Simulation summary

compound, system, theory, remark, result
CH3CH2I(ads) → CH2CH2I(ads) + H(ads) on acetylacetonate-covered Ru(0001) (2.5 ligands/nm²), "1.59 nm² cell, acac: acetylacetonate", RPBE//rev-vdW-DF2, "the barrier may be too high, as the path starts above the reactants' lowest state; the reactant is unbound in this method, so this means little", transition-state energy relative to the adsorbed reactant 0.89 eV
reaction Al(CH3)3* → Al(CH3)2* + CH3* on Al/Ni-terminated NiAl(110) precovered with 3.0 (EtCp) per nm², 1.64 nm² cell, RPBE//rev-vdW-DF2, "it may split as it lands; the saddle has no imaginary mode on a rigid slab; the layer rearranges into a higher form than its reference, and a lower one may exist; the reactant is unbound in this method, so this means little", transition-state energy relative to the adsorbed reactant 0.54 eV
*CH3OH → *CH2OH + *H over Rh(100), -, optB88-vdW//rev-vdW-DF2, the same calculation in rev-vdW-DF2 missed its lab check, transition-state energy relative to the adsorbed reactant 0.58 eV; transition-state energy referenced to the vapor-phase reactant -0.13 eV
dissociation of adsorbed HI into adsorbed H and I on Mo(110) with 4.5 preadsorbed N(CH3)2 per nm², 1.12 nm² cell, r2SCAN+rVV10//rev-vdW-DF2, "the same calculation in rev-vdW-DF2 missed its lab check on clean surfaces' barriers; the layer rearranges into a higher form than its reference, and a lower one may exist; the saddle is mainly another motion than the bond's breaking", transition-state energy relative to the adsorbed reactant 0.26 eV; activation barrier for the back reaction starting from separately adsorbed products 2.90 eV
reaction Ru(acac)2(CO)2* → Ru(acac)2(CO)* + CO* on Al-terminated RuAl(100) precovered with 4.3 C2H5 per nm², "1.61 nm² cell, acac: acetylacetonate", rev-vdW-DF2, this method missed its lab check on clean surfaces' barriers, transition-state energy relative to the adsorbed reactant 2.20 eV; transition-state energy referenced to the vapor-phase reactant 0.58 eV
*CH2CHCH → *CHCHCH + *H over Ir(100), -, optB88-vdW//rev-vdW-DF2, the same calculation in rev-vdW-DF2 missed its lab check, transition-state energy relative to the adsorbed reactant 0.10 eV
the reaction SiH3CH3* → SiH2CH3* + H* on Co/Si-terminated CoSi(100) precovered with 8.5 Cl per nm², 1.17 nm² cell, rev-vdW-DF2, this method missed its lab check on clean surfaces' barriers; the surface itself rearranges, transition-state energy relative to the adsorbed reactant 0.95 eV; transition-state energy referenced to the vapor-phase reactant 0.68 eV
the reaction CCHCC* → CHCC* + C* on Al/Cu-terminated θ-CuAl2(101), -, rev-vdW-DF2, this method missed its lab check; the surface itself rearranges, transition-state energy relative to the adsorbed reactant 1.02 eV